Simulation summary

GGA-PBE predicts that CdHgSeTe in R3m, No. 160 has a calculated band gap of 0.00 eV.
HSE gives an ultrathin sheet of ScSbSe2Te (two layers, turned 180°, Te over Se) (remark: doubtful) an electron affinity of 3.70 eV.
GGA-PBEsol gives HfBiZn in Pmmn, No. 59 (2 + 2 superlattice) a calculated band gap of 0.00 eV.
rev-vdW-DF2 predicts that an ultrathin sheet of GeBi2Te4 (two layers, turned 180°, Te over a deeper Te) has a lattice constant a of 4.335 Å, a mean distance to the nearest neighbour of 3.040 Å, a height between the outermost atoms of 25.14 Å and a spacing of the two layers' centres of 14.07 Å.
DFT-LDA predicts that Ge4S2TeSe in Pm, No. 6 (1 + 1 superlattice) has a volume of 21.9 Å³ per atom.
GGA-PBEsol gives Zr2Ta2C2PN in P4/mmm (2 + 2 superlattice) a density of 9.891 g/cm³, a mean distance to the nearest neighbour of 2.239 Å, a lattice constant a of 3.306 Å, a lattice constant c of 18.84 Å, a mean distance from N to its 6 nearest neighbours of 2.282 Å and a mean distance from P to its 6 nearest neighbours of 2.422 Å.
SevenNet-0 (machine-learned potential) gives Co2NiPdGeSi3 in Pm, No. 6 (2 + 2 superlattice) an energy of formation of -0.51 eV per atom.
optB88-vdW predicts that TaMoSe4 in P-6m2, No. 187 has a density of states within about 0.4 eV of the Fermi level of 0.364 states/eV per atom.